DFT results

DFT-r2SCAN gives a hafnium–oxygen defect pair (Hf_Ga–Oᵢ) in beta-Ga₂O₃ (C2/m) (in its lowest form at each charge) (remark: the pair may not be bound; the supercell may bias an open shell's anisotropy; not checked against measurements) a dE_f/dε_∥ ((001) biaxial strain, tension positive, charge state +2, EF = E_VBM) of -236 meV/% and a dE_f/dε (uniaxial stress ∥ [100], tensile ε > 0, q = +2, EF = E_VBM) of -15 meV/%.
DFT-HSE06 gives a scandium–vacancy defect pair (Sc_Zr–V_O) in monoclinic O₂Zr (in its lowest form at each charge) (remark: the supercell may bias an open shell's anisotropy; not checked against measurements) a slope of the defect formation energy versus biaxial strain in the (001) plane (tensile positive) for charge state 0 of 22 meV/% and a strain derivative of the defect formation energy under uniaxial tension along [100], charge state 0 of -3 meV/%.
DD-r2SCAN predicts that B on Si's site next to Ga on Si's site in alpha-quartz SiO2 (P3221) (in its lowest form at each charge) (remark: the supercell may bias an open shell's anisotropy; not checked against measurements) has a dE_f/dε_∥ ((001) biaxial strain, tension positive, charge state -1, EF = E_VBM) of 2 meV/%, a rate of change of the formation energy with uniaxial-stress tensile strain along [100], q = -1, Fermi energy at the valence band edge, lowest value over orientations of -25 meV/% and a formation energy change per unit tensile strain under [100] uniaxial stress, highest value over orientations, q = -1, EF at the valence band maximum of 32 meV/%.
DD-r2SCAN gives Zr on In's site next to interstitial O in bixbyite In2O3 (Ia-3) (in its lowest form at each charge) (remark: the pair may not be bound; the supercell may bias an open shell's anisotropy; not checked against measurements) a lower bound over defect orientations of the formation energy change per unit tensile biaxial strain in the (001) plane, charge +2, Fermi level at VBM of -137 meV/%, a (dE_f/dε_∥)_max over orientations, (001) biaxial strain, tension positive, q = +2, EF = E_VBM of -83 meV/%, a rate of change of the formation energy with uniaxial-stress tensile strain along [110], q = +2, Fermi energy at the valence band edge, lowest value over orientations of -75 meV/% and a formation energy change per unit tensile strain under [110] uniaxial stress, highest value over orientations, q = +2, EF at the valence band maximum of -16 meV/%.
DD-r2SCAN predicts that a mercury-for-tin substitution in tetragonal rutile O₂Sn (in its lowest form at each charge) (remark: the supercell may bias an open shell's anisotropy; not checked against measurements) has a slope of the defect formation energy versus biaxial strain in the (001) plane (tensile positive) for charge state 0 of -44 meV/% and a strain derivative of the defect formation energy under uniaxial tension along [100], charge state 0 of -9 meV/%.
DFT-HSE06 gives Ta on Hf's site next to interstitial H in HfO2 (Pca21) (in its lowest form at each charge) (remark: the supercell may bias an open shell's anisotropy; not checked against measurements) a dE_f/dε_∥ ((001) biaxial strain, tension positive, charge state -1, EF = E_VBM) of 46 meV/% and a dE_f/dε (uniaxial stress ∥ [100], tensile ε > 0, q = -1, EF = E_VBM) of 39 meV/%.
HSEsol predicts that Hf on Al's site next to Mg on Al's site in α-Al2O3 (R-3c) (in its lowest form at each charge) (remark: the supercell may bias an open shell's anisotropy; not checked against measurements) has a dE_f/dε_∥ ((001) biaxial strain, tension positive, charge state +1, EF = E_VBM) of -342 meV/%, a rate of change of the formation energy with uniaxial-stress tensile strain along [100], q = +1, Fermi energy at the valence band edge, lowest value over orientations of -136 meV/% and a formation energy change per unit tensile strain under [100] uniaxial stress, highest value over orientations, q = +1, EF at the valence band maximum of -109 meV/%.